Within r²SCAN, Ti at the Σ3 (112)[1-10] coherent twin boundary in bcc Mo (Mo-site substitution, solute areal density 8.22 nm⁻²) (remark: the solute's site lies off the boundary plane; the solute changed the boundary's structure) is found to have a shortest Ti-Mo distance of 2.70 Å, a shortest Ti-Ti distance of 2.73 Å, a Bader charge of the Ti solute of 1.09 e and an expansion normal to the boundary, relative to the clean one of -0.03 Å.